DFT results

## m-HfO2, nearest-neighbor Ta_Hf–H_i pair, charge +1, spin 1/2, about C1 symmetry, nucleus: O with 1 H at 1.91 Å, 1 Ta at 2.06 Å and 2 Hf at 2.08 to 2.14 Å, 2.06 Å from the atom with the most spin
DD-PBE0 on HSE06 geometries results
remark: this charge is never the stable one
¹⁷O A_iso: 3.41 MHz
electron–nuclear dipolar coupling constant T for ¹⁷O (A∥ = A_iso + 2T): -3.87 MHz
eQV_zz/h at the ¹⁷O nucleus: -1.71 MHz
spin density integrated over the atom's Voronoi cell: 0.040 electrons

## monoclinic ZrO2 (space group P21/c), Ru_Zr, charge -1, spin 1/2, about C1 symmetry, nucleus: O with 3 Zr at 2.14 to 2.26 Å and 1 Ru at 2.16 Å, 2.16 Å from the atom with the most spin
PBEsol on HSE06 geometries results
¹⁷O A_iso: -8.88 MHz
electron–nuclear dipolar coupling constant T for ¹⁷O (A∥ = A_iso + 2T): -4.32 MHz
eQV_zz/h at the ¹⁷O nucleus: -2.47 MHz
spin density integrated over the atom's Voronoi cell: 0.025 electrons

## MgO, nearest-neighbor Ti_Mg–v_Mg pair, charge +1, spin 1/2, about Cs symmetry, nucleus: O with 6 Mg at 2.08 to 2.14 Å, 2.94 Å from the atom with the most spin, mean of 2 alike
PBEsol on HSE06 geometries results
remark: HSE06, which gave the structure, may spread the hole too far
¹⁷O A_iso: -1.15 MHz
electron–nuclear dipolar coupling constant T for ¹⁷O (A∥ = A_iso + 2T): -6.00 MHz
eQV_zz/h at the ¹⁷O nucleus: -0.72 MHz
spin density integrated over the atom's Voronoi cell: 0.037 electrons

## monoclinic Ga2O3, nearest-neighbor Li_Ga–v_O pair, charge -1, spin 1/2, on the O site with 3 Ga at a mean 1.91 Å and the Ga site with 6 O at a mean 2.00 Å, about C1 symmetry, nucleus: O with 3 Ga at 1.85 to 1.94 Å, 1.85 Å from the atom with the most spin
DD-PBE0 on HSE06 geometries results
remark: this charge is never the stable one
¹⁷O A_iso: -46.2 MHz
electron–nuclear dipolar coupling constant T for ¹⁷O (A∥ = A_iso + 2T): -10.1 MHz
eQV_zz/h at the ¹⁷O nucleus: 6.80 MHz
spin density integrated over the atom's Voronoi cell: 0.059 electrons

## α-Al2O3 (space group R-3c), Ca on Al's site next to Si on Al's site, charge -1, spin 1/2, about C1 symmetry, nucleus: O with 3 Al at 1.79 to 1.93 Å, 2.29 Å from the atom with the most spin
PBEsol on HSE06 geometries results
remark: this charge is never the stable one
¹⁷O A_iso: -121 MHz
electron–nuclear dipolar coupling constant T for ¹⁷O (A∥ = A_iso + 2T): -14.1 MHz
eQV_zz/h at the ¹⁷O nucleus: 2.22 MHz
spin density integrated over the atom's Voronoi cell: 0.105 electrons

## hafnon (HfSiO4), nearest-neighbor Al_Si–Al_Si pair, charge -1, spin 1/2, about Cs symmetry, nucleus: O with 1 Al at 1.81 Å and 2 Hf at 2.19 to 2.33 Å, with the most spin
HSE06 hybrid DFT results
remark: this charge is never the stable one
¹⁷O A_iso: -46.3 MHz
electron–nuclear dipolar coupling constant T for ¹⁷O (A∥ = A_iso + 2T): -121 MHz
eQV_zz/h at the ¹⁷O nucleus: -13.9 MHz
η: 0.16
spin density integrated over the atom's Voronoi cell: 0.811 electrons
s-orbital spin population in the atom's PAW sphere: 0.012 electrons

## HfZrO4 (space group Pc), nearest-neighbor Ta_Hf–O_i pair, polar orthorhombic phase, Hf and Zr in alternate (001) planes, charge -2, spin 1/2, about C1 symmetry, nucleus: O with 1 Ta at 2.03 Å, 1 Hf at 2.12 Å and 1 Zr at 2.18 Å, 2.03 Å from the atom with the most spin
DD-PBE0 on HSE06 geometries results
¹⁷O A_iso: 0.46 MHz
electron–nuclear dipolar coupling constant T for ¹⁷O (A∥ = A_iso + 2T): -4.90 MHz
eQV_zz/h at the ¹⁷O nucleus: 2.42 MHz
spin density integrated over the atom's Voronoi cell: 0.045 electrons